First-principles data

At the r2SCAN+rVV10 level, a single W adatom atop a coherently strained Pd monolayer on W(110) (remark: not checked against measurements; the added element's arrangement is assumed) shows an activation energy for adatom hopping along the easiest direction of 0.720 eV and an activation energy for adatom exchange with a surface atom of 0.310 eV.
At the r2SCAN+rVV10 level, a lone Ti ad-atom on Cu(110) (remark: this method missed its lab check on barriers; the adatom is metastable, as it's lower once it enters or rearranges the surface) shows an activation energy for adatom hopping along the easiest direction of 0.221 eV, an adatom migration barrier for hopping in the second most favorable direction of 1.499 eV and an activation energy for adatom exchange with a surface atom of 0.294 eV.